DFT results

Sc3ZrGeAs3 in Pm-3m by r²SCAN -> formation energy per atom -1.32 eV/atom
AgPdNbO4 in Cc by r²SCAN -> formation energy per atom -1.63 eV/atom
BaGa3SbO5 in P4_1 by r²SCAN -> formation energy per atom -1.80 eV/atom
LaNiSb2 in P4/nmm by r²SCAN+rVV10 -> formation energy per atom -0.86 eV/atom
FeSnAs in P-3m1 by r²SCAN+rVV10 -> formation energy per atom -0.05 eV/atom
RuSiO5 in P1 by r²SCAN+rVV10 -> formation energy per atom -1.75 eV/atom
Sc2MgGeP4 in Pm by r²SCAN+rVV10 -> formation energy per atom -0.99 eV/atom
CaNiIn2O5 in P2/m by r²SCAN+U -> formation energy per atom -2.06 eV/atom
Y2PdO4 in Pbca, no spin by r²SCAN -> formation energy per atom -2.92 eV/atom
Ag2TiNbS4 in P3 by r²SCAN+rVV10 -> formation energy per atom -1.03 eV/atom
NbRu6Ga5 in Cmmm by r²SCAN -> formation energy per atom -0.44 eV/atom
CuCoInO4 in Amm2 by r²SCAN+U -> formation energy per atom -1.30 eV/atom